- Rb$_4$HfTe$_4$ in I-42m: PBEsol wavenumber of the lowest-lying optical phonon at the Brillouin zone centre (negative if imaginary) 31.21 cm⁻¹
- TaMoS$_3$Te in P2/m: rVV10 wavenumber of the lowest-lying optical phonon at the Brillouin zone centre (negative if imaginary) 18.15 cm⁻¹
- V$_5$Co$_8$ in R-3m: r2SCAN (remark: doubtful) wavenumber of the lowest-lying optical phonon at the Brillouin zone centre (negative if imaginary) 102.4 cm⁻¹
- Cu$_2$SbTe$_3$ in Cc: PBEsol wavenumber of the lowest-lying optical phonon at the Brillouin zone centre (negative if imaginary) 23.99 cm⁻¹
- Ti2Mo2CN in Imm2: PET-MAD-S 1.6 (machine-learned potential) wavenumber of the lowest-lying optical phonon at the Brillouin zone centre (negative if imaginary) 178.7 cm⁻¹
- BaAuSbSe3 in P21/m: PET-MAD-S 1.6 (machine-learned potential) wavenumber of the lowest-lying optical phonon at the Brillouin zone centre (negative if imaginary) 24.95 cm⁻¹
- Mn$_6$Ga$_5$Al in Cmmm: PBEsol wavenumber of the lowest-lying optical phonon at the Brillouin zone centre (negative if imaginary) 116.3 cm⁻¹
- Cd$_3$HgS$_3$Se in Cm: Stillinger-Weber (force field) wavenumber of the lowest-lying optical phonon at the Brillouin zone centre (negative if imaginary) 74.41 cm⁻¹